{"compound": "Cr1 O6 Ti1 Y2", "space_group": "P2_1/c, monoclinic", "method": "r²SCAN+U", "electric field gradient (EFG) Vzz at titanium nuclei [×10²¹ V/m²]": 6.42, "Ti-site field-gradient asymmetry parameter": 0.69, "magnitude of e²qQ/h at the Ti site [MHz]": 38.3, "max. NQR freq. (Ti) [MHz]": 7.80}